Within harmonic transition-state theory on optB88-vdW//rev-vdW-DF2, the reaction Ru(C6H6)(chd)* + O* → Ru(cyclo[CCHCHCHCHCH])(chd)* + OH* on Ru(10-15) (chd: 1,3-cyclohexadiene) (remark: the same calculation in rev-vdW-DF2 missed its lab check on barriers) is found to have a log10 of the forward rate constant in s⁻¹ at 200 °C, per site at unit coverages of 1.8, a log10 of the forward rate constant in s⁻¹ at 300 °C, per site at unit coverages of 3.9, a log10 of the forward rate constant in s⁻¹ at 400 °C, per site at unit coverages of 5.4 and a log10 of the site-normalized backward rate constant in s⁻¹ at unit coverages, 300 °C of -10.2.